NaGaO2 [R-3m]
functional: PET-OMat-S (machine-learned potential)
min. optical phonon freq. at Γ (imag. as negative): 162.2 cm^-1

AlBAs₂ [P4̄m2], (100) in-plane biaxial strain of -1%
functional: DFT-PBEsol
min. optical phonon freq. at Γ (imag. as negative): 66.97 cm^-1
directionally averaged lattice thermal conductivity κL at 300 K: 35.44 W/m-K
lattice contribution to the thermal conductivity normal to the c axis at 300 K: 43.20 W/m-K
c-axis κ_lat at 300 K: 19.93 W/m-K
average lattice thermal conductivity of the isotopically pure crystal at 300 K: 36.20 W/m-K

AlBr2I [P-1], at 2 GPa
functional: r2SCAN+D3(BJ)
min. optical phonon freq. at Γ (imag. as negative): 44.68 cm^-1

TiNbGa₂As₂ [P4mm]
functional: HISS
min. optical phonon freq. at Γ (imag. as negative): 82.80 cm^-1